{"compound": "m-HfO2", "system": "substitutional silver impurity at the hafnium site (AgHf), net spin 1 μB at charge 0 and 0 μB at charge -1", "method": "HISS", "remark": "one charge is never the lowest (negative U); the host also self-traps holes; such barriers missed their lab check, and real ones can be far lower", "non-radiative hole-capture barrier by Marcus theory, starting from charge state -1 [eV]": 0.00}